Calculated properties

At the DD-r²SCAN + one-dimensional multiphonon theory with HSE06 coupling level, B incorporated on the C sublattice in 3C-silicon carbide (F-43m, cubic) (net spin 1 μB at charge 0 and 0 μB at charge -1) (remark: the carrier changes its orbital on the way; from an extrapolated curve; near or past the s-wave limit, so it only shows fast capture; such values missed their lab check badly, and real capture can be far faster) shows a direct multiphonon capture cross-section at 300 K (hole capture at charge -1) of 4.1e-14 cm². At the r²SCAN+rVV10//rev-vdW-DF2 level, N2H4* → NH2NH* + H* on Ru(10-15) precovered with 1.2 dmbd nm⁻² (1.69 nm² cell, dmbd: 2,3-dimethylbutadiene) (remark: the same calculation in rev-vdW-DF2 missed its lab check on clean surfaces' barriers; the clean surface's cell may differ in width) shows an energy of the transition state less that on the clean surface, both relative to the gas of 0.12 eV. According to collision-limit rate theory on ωB97M-V//ωB97X-D3(BJ), the gas-phase ligand exchange SiH(N(CH3)2)3 + AlCl3 → SiHCl(N(CH3)2)2 + Al(N(CH3)2)Cl2 (remark: not checked against measurements; no saddle was found, and the real rate may be far lower; the pair may be trapped as a complex; a second search found a slower path, over a saddle) has a log10 of an upper bound on the reaction probability per collision (100 °C, high-pressure limit) of -0.6, a log10 of an upper bound on the reaction probability per collision (200 °C, high-pressure limit) of -0.4, a log10 of an upper bound on the reaction probability per collision (300 °C, high-pressure limit) of -0.3 and a log10 of an upper bound on the reaction probability per collision (400 °C, high-pressure limit) of -0.2. At the G0W0@ωB97X-D3(BJ)//ωB97X-D3(BJ) level, gaseous HfF3Cl (name: chlorotrifluorohafnium) (remark: not checked against measurements) shows a binding energy of occupied level 7 (counted from the highest, with levels of like energy grouped) of 36.5 eV. At the rev-vdW-DF2 level, RhF6 adsorbed on Rh(111) precovered with 5.0 C2H5 per nm² (1.01 nm² cell) shows a net Bader charge on the adsorbate of -1.76 e, a work function change on adsorption of 1.97 eV and a highest harmonic wavenumber of the adsorbate of 585 cm-1. At the transition-state theory on RPBE//r²SCAN+rVV10 level, the etch step (*NH)SiF(CH3)2 + HF(g) + NH3(g) → *NH2 + NH3(g) + SiF2(CH3)2(g) (HF breaking the last Si-N back bond, with NH3 as the proton's relay) on α-cristobalite SiO2(101) with 4.9 single silanols per nm² (1.63 nm² cell) (remark: r2SCAN+rVV10 missed its lab check on barriers; a higher saddle may lie on the way; a proton is already shared or passed in the adsorbed state; this method's largest rise lies between other states) shows a log10 of the rate constant of crossing the barrier in s⁻¹ (from the adsorbed state, 25 °C) of 2.8, a log10 of the rate constant of crossing the barrier in s⁻¹ (from the adsorbed state, 250 °C) of 7.5 and a log10 of the rate constant of crossing the barrier in s⁻¹ (from the adsorbed state, 600 °C) of 10.1. At the PBEsol on HSE06 geometries level, Ru incorporated on the Zr sublattice in baddeleyite (zirconium dioxide) (charge +2, spin 1, about C1 symmetry, nucleus: O with 1 Ru at 2.03 Å and 3 Zr at 2.23 to 2.40 Å, 2.03 Å from the atom with the most spin) (remark: the ground state is unsure) shows an isotropic ¹⁷O hyperfine coupling a of -3.82 MHz, an axial ¹⁷O hyperfine coupling b (A∥ = a + 2b) of 4.77 MHz, a quadrupole coupling eQVzz/h of ¹⁷O of -5.15 MHz and a net spin on the atom (in its Voronoi cell) of 0.102 electrons. According to LAK on r²SCAN geometries, an H atom (of a hydroxyl; nearest O at 1.017 and 1.51 Å; its O has Ga at 1.85 Å (which has 4 O), Zn at 2.10 Å (4 O), Zn at 2.23 Å (3 O)) at interstitial H (charge -1; as a hydroxyl; nearest metals Ga at 2.2 Å, Zn at 2.4 Å, Zn at 2.5 Å, Ga at 2.5 Å and Zn at 2.6 Å) in amorphous In-Ga-Zn oxide (In:Ga:Zn = 1:2:1) (remark: such values missed their lab check, which had only other elements; a learned potential made the glass; metals trap two of the electrons, and in HSE06 such forms are almost never as stable as charge +1; includes a lasting rearrangement of the glass) has a quadrupole coupling C_Q of ²H of 0.146 MHz and a field-gradient asymmetry η of 0.13. According to r2SCAN, the (110) surface of CdSe (F-43m) (19.5 Å slab, relaxed in the 1×1 cell, cut between atomic planes 2.17 Å apart, with Cd and Se outermost on both sides, for the Cd atom 0.71 Å below the outermost atom) has an outward displacement from the bulk site of -0.53 Å, a lateral displacement from the bulk site of 0.46 Å, a Bader charge of 0.75 e and a shortest Cd-Se distance of 2.583 Å. At the r2SCAN level, oxygen vacancy (V_O) close to the interface between amorphous Al2O3 and amorphous SiO2 (1.2 Å into the amorphous Al2O3 from interface 1) (remark: one site in one model; the glass itself may hold the carrier; the defect moves or rebonds away from this site; the same calculation in HSE06 missed its lab check) shows a transition level above valence band of amorphous Al2O3 (0/-2) of 4.17 eV. At the HSE06 level, Ga on As's site in zinc-blende GaAs (F-43m) (net spin 0 μB at charge 0 and 1 μB at charge -1) (remark: the spin is unsure) shows a mass-weighted displacement ΔQ between the charge states (0/-1) of 3.38 amu^½ Å and a largest displacement of an atom between the charge states (0/-1) of 0.31 Å. According to PBEsol on HSE06 geometries, a complex of a vacancy on the Al sublattice and Zr incorporated on the Al sublattice in wurtzite aluminum nitride (P6_3mc, hexagonal) (charge -1, spin 1/2, about C1 symmetry, nucleus: Zr with 5 N at 1.93 to 2.52 Å, part of the defect, 4.27 Å from the atom with the most spin) (remark: the isotropic part lacks core polarization) has an axial ⁹¹Zr hyperfine coupling b (A∥ = a + 2b) of -0.12 MHz. At the r²SCAN on r²SCAN+rVV10 geometries level, an Al atom (in CH4AlO; bonded to O and C, and to 2 O of the surface) of the adsorbed product of the step O-AlMe2* + H2O → O-AlMe(OH)* + CH4 (earlier: AlMe3 monomer binds at O-H and loses Me as CH4) on amorphous HfO2 with 6.7 OH per nm² (coverage 0.84 per nm²) (remark: one small patch, and a learned potential made the glass; the product may have lower forms) shows a Bader charge of Al (ground state) of 2.41 e, a Bader charge of Al (with the core hole, counting its charge) of 2.73 e and an adsorbate's gain of Bader electrons with the core hole (which overstates the charge transfer) of 0.32. According to r2SCAN, (001) cleavage with B occupying interstitial sites on the fracture plane in molybdenum disilicide (I4/mmm, tetragonal) (C11b structure, 2.44 B per nm² or 1 per 4 primitive cells of the plane, neutral cell, cut between atomic planes 1.33 Å apart, with Si outermost on both sides, with B in the crystal before cleaving) has a Bader charge of B of -2.29 e, a shortest B-Si distance of 1.967 Å and an expansion normal to the sheet of 0.04 Å. At the PBEsol level, wurtzite ZnO with Sn on 2.08% of the cation sites and compensating vacancies on 2.08% of the cation sites (stress-free, one quasi-random Zn46SnO48 cell, single domain) (remark: not checked against measurements; the gap is narrow, which makes responses unsure) shows a piezoelectric constant e33 of 1.37 C/m², a piezoelectric constant e31 of -0.53 C/m², a piezoelectric constant e15 of -0.46 C/m² and a piezoelectric constant e31,f of a clamped film of -1.25 C/m². At the ωB97X-D3(BJ) level, the gas-phase reaction of MoCl4 with GeH4 giving the oxidative-addition product MoH(GeH3)Cl4 shows a transition-state entropy at 298 K and 1 bar (relative to the separated reactants, singlet path) of -152.3 J/(mol K) and a zero-point contribution to the transition-state enthalpy (relative to the separated reactants, singlet path) of 7.6 kJ/mol.